Calculated properties

formula & space group & system & functional & electron affinity [eV] & experiment \\
\hline
monoclinic arsenic selenide & P2$_1$/c & 2D sheet, 1 monolayer & PBE+D3(BJ) & 3.8 & - \\
α-lithium gallate(11$\bar{2}$0) surface & - & 8.7 Å thick & GGA-PBEsol & 3.2 & - \\
Sc2AlN3 & I4/mmm & (110) surface, 6.6 Å film & GGA-PBE & 2.7 & - \\
anatase-type zirconium dioxide(001) surface & - & 10.8 Å thick & GGA-PBE & 2.8 & ZrO2 (phase not stated): electron affinity 2.5 eV \\